Calculated properties

Formula	Space group	Functional	Heat of formation [eV/atom]
CsCuSe	Cmcm	r2SCAN+D4	-0.81